DFT results

Within r2SCAN0, BeCO₃ (beryllium carbonate) [R3] is found to have a calculated band-gap energy of 7.95 eV.
Be₃P₂ (triberyllium diphosphide) [I4₁/acd] was studied in diffusion Monte Carlo on cohesion (with LDA's fixed nodes, against r2SCAN), where its cohesive energy correction ΔE_coh from diffusion quantum Monte Carlo equals -0.32 eV atom⁻¹.
FeVO₄ (iron orthovanadate) [P31c] was studied in r2SCAN+U, where its calculated density equals 2.13 g cm⁻³ and its ΔE vs. competing phases equals 56 meV/atom. In experiments on FeVO4 (P-1), the density is 3.68 g/cm³.
Within r2SCAN, PdSb (palladium monoantimonide) [P2₁3] is found to have a total magnetic moment per atom of 0.00 μB/atom.
(PCl4)(SO3Cl) [R3] was studied in r2SCAN+D4, where its cell volume per atom equals 24.0 Å³/atom.
BaFe₂As₂ (barium iron arsenide) [I4/mmm] was studied in HSE06, where its calculated minimum direct band gap equals 0.53 eV.
LaCoGe [P2₁3] was studied in PBE, where its shear modulus μ equals 20 GPa and its Young's modulus equals 55 GPa.
Co₂Mn₃S₄Br₂ [P-4m2] was studied in r2SCAN+rVV10, where its energy cost of exfoliation per unit area (ΔE_exf) equals 14.8 meV/Å^2.
As₆O₅Cl₈ [P1] was studied in r2SCAN+D4, where its cell volume per atom equals 23.6 Å³/atom.
Within r2SCAN, Sr₂AlAsO₆ [Fm-3m] is found to have a calculated minimum direct band gap of 2.21 eV.
Within PBE, Lu₂S₃ (lutetium sesquisulfide) [Fddd] is found to have a calculated minimum direct band gap of 1.73 eV.
Within r2SCAN, K₂CoI₄ [P-42₁c] is found to have a calculated density of 3.17 g cm⁻³, a ΔE vs. competing phases of 15 meV/atom and an energy of cohesion of 2.73 eV atom⁻¹.